## scandium gold selenide (Sc4AuSe3) [P2/c, #13]
DFT-LDA results
average DOS within approximately ±0.4 eV of the Fermi level: 0.577 states/eV per atom

## Cr2Ru4BeSn [P4/mmm]
r²SCAN results
mean atomic volume: 13.4 Å³ per atom